Task: estimate the B2GP-PLYP-D3(BJ)//ωB97X-D3(BJ) result for the GeH3 + I⁻ channel of DEA to gaseous GeH3I (remark: not checked against measurements).
Answer: thermochemical reaction threshold ΔE(0 K) -0.06 eV

Task: estimate the r2SCAN+rVV10 result for Cl/Cu(100) with 7.9 Cl atoms nm⁻² adsorbed on the originally clean surface (surface unit cell of 1.01 nm²) (remark: this method missed its lab check on level shifts).
Answer: work function 5.36 eV and modification-induced work function change, ΔΦ 0.76 eV